Computed values

With HSE06, we obtain for tetragonal Pd2CaSrSi2 (P4mm) a formation energy per atom of -0.70 eV/atom.
With PBEsol, we obtain for tetragonal Cu2MgB2 (I4/mmm) a formation energy per atom of 0.09 eV/atom.